DFT results

| Crystal | Symmetry | Case | Method | Remark | IP [eV] |
|---|---|---|---|---|---|
| (100) CdKAs surface | P4/nmm, no. 129 | 11.3-Å-thick slab | DFT (r2SCAN) | - | 3.46 |
| (110) Ga$_{3}$PAs$_{2}$ surface | C222$_{1}$, no. 20 | 5.3-Å-thick slab | hybrid DFT (HSE06) | doubtful: the cells may differ in a second way, such as a distortion that only some of them made, so their differences needn't come from the stated change | 5.04 |
| Pt3TeS2Se3 | Cm | sheet, 1 layer | rVV10 | doubtful | 5.53 |
| (010) Tl$_{2}$KBr$_{3}$ surface | Immm, no. 71 | 9.8-Å-thick slab | DFT (PBEsol) | - | 5.45 |
| AsSeCl | P3m1, no. 156 | two-dimensional crystal, 1L | r2SCAN+D3(BJ) | doubtful | 5.82 |
| (100) perovskite CrInO$_{3}$ surface | - | 10.7-Å-thick slab | hybrid DFT (HSE06) | not the ground state | 6.34 |
| (10$\bar{1}$0) AlIn$_{5}$As$_{6}$ surface | P31m, no. 157 | 12.7-Å-thick slab | mTASK | - | 5.17 |
| (100) BiCaLi surface | Pnma, no. 62 | 15.4-Å-thick slab | hybrid DFT (HSE06) | - | 3.67 |
| (10$\bar{1}$1) PtSrO$_{3}$ surface | R$\bar{3}$, no. 148 | 9.2-Å-thick slab | r2SCAN+rVV10 | - | 5.10 |
| (110) barium metaniobate surface | C2/m, no. 12 | 10.8-Å-thick slab | DFT (LDA) | - | 6.83 |
| Sr2ZnWO6 | I4/m | (100) surface, 5.5 Å film | DFT (PBEsol) | - | 5.07 |
| (100) AuAgFr$_{2}$Cl$_{6}$ surface | I4/mmm, no. 139 | 14.5-Å-thick slab | DFT (PBEsol) | - | 6.14 |
| PbCa$_{2}$Br$_{6}$ | - | Cl substituting for Br (ClBr) (next to 1 Ca and 2 Pb) in a sheet, sublattice concentration 1/18 | DFT (r2SCAN) | - | 7.41 |
| SnPt2O6 | C2/m | sheet, 1 layer | r2SCAN+D3(BJ) | - | 7.33 |
| BiAlO3 | - | (100) film, about 8 Å thick (on the ordered crystal's own axes) | DFT (LDA) | - | 5.92 |
| Ti$_{2}$ZrHfS$_{8}$ | C2/m, no. 12 | two-dimensional crystal, 1L | DFT (LDA) | - | 6.22 |